[MACE-MPA-0 (machine-learned potential)] Ag2GeO3 in Cmc21: shear modulus (Hill average) = 19.81 GPa, Young's modulus (Hill average) = 53.53 GPa, Poisson's ratio (Hill average) = 0.351, longitudinal speed of sound in a polycrystal = 3.734 km/s, transverse speed of sound in a polycrystal = 1.789 km/s, elastic Debye temperature = 242.7 K
[EAM (force field)] elemental magnesium in No. 225: shear modulus (Hill average) = 18.25 GPa, Young's modulus (Hill average) = 47.23 GPa, energy relative to the P63/mmc structure = 6.11 meV/atom, Poisson's ratio (Hill average) = 0.294, longitudinal speed of sound in a polycrystal = 5.928 km/s, transverse speed of sound in a polycrystal = 3.203 km/s; vs observed: Mg (P63/mmc): Poisson's ratio = 0.29 (isotropic), transverse speed of sound = 3090 m/s; Mg (hcp, P63/mmc): shear modulus = 16.7 GPa (single crystal, minimum over crystal directions), Young's modulus = 45 GPa (298 K); Mg (phase not stated): longitudinal speed of sound = 5.77 km/s (polycrystal, drawn and annealed)
[PET-OMat-S (machine-learned potential)] CoGe₄Ni₂Ru in No. 6: shear modulus (Hill average) = 65.93 GPa, Young's modulus (Hill average) = 172.5 GPa
[rigid-ion Morse (force field)] Mg2SnSiO6 in R3: shear modulus (Hill average) = 74.30 GPa, Young's modulus (Hill average) = 193.5 GPa, elastic constant C11 = 328.6 GPa, elastic constant C12 = 140.4 GPa, elastic constant C13 = 76.68 GPa, elastic constant C33 = 252.6 GPa